At the HSE06 level, ZrNbAs (I4/mmm) (-1.6% equibiaxial strain in (001)) shows a mean density of states in a window of roughly ±0.2 eV centred on E_F of 0.483 states/eV per atom and a ⟨σ_∥⟩ (tension positive) of -4.827 GPa.
At the r²SCAN level, Ti2PdNi3Al2 (P-4m2) shows a mean density of states in a window of roughly ±0.2 eV centred on E_F of 0.791 states/eV per atom.
According to r²SCAN, Mg2Zr2Zn (I4/mmm) has a mean density of states in a window of roughly ±0.2 eV centred on E_F of 0.670 states/eV per atom.
According to optB86b-vdW, Ba2NiGe (R3m) (same cell size and shape as Ba2PdGe) has a mean density of states in a window of roughly ±0.2 eV centred on E_F of 0.912 states/eV per atom and a mean Fermi velocity ⟨v_F⟩ of 2.334 10⁵ m/s.
According to M06-SX, HgScAu2Si2 (P-6m2) (+1.5% equibiaxial strain in (0001)) has a mean density of states in a window of roughly ±0.2 eV centred on E_F of 0.232 states/eV per atom.
At the r²SCAN level, Nb5Fe (P4/mmm) (+0.8% biaxial strain in the (001) plane) shows a mean density of states in a window of roughly ±0.2 eV centred on E_F of 1.044 states/eV per atom, a spin polarization P close to the Fermi level of 8.68 %, a largest local spin magnetic moment μ_spin of 2.173 μ_B, an elastic strain energy of 1.564 meV per atom and a ⟨σ_∥⟩ (tension positive) of 1.873 GPa.
According to GGA-PBEsol, Fe2CoPb (F-43m) has a mean density of states in a window of roughly ±0.2 eV centred on E_F of 0.785 states/eV per atom, a mean Fermi velocity ⟨v_F⟩ of 3.121 10⁵ m/s, a spin polarization P close to the Fermi level of -36.05 %, a Hill-averaged shear modulus G_H of 47.90 GPa, an aggregate Young's modulus Y (VRH) of 130.8 GPa and a C11 of 191.6 GPa.
According to GGA-PBEsol, BP (P-6m2) has a mean density of states in a window of roughly ±0.2 eV centred on E_F of 0.307 states/eV per atom, a mean Fermi velocity ⟨v_F⟩ of 14.31 10⁵ m/s and an energy relative to zinc blende of 1226 meV per atom.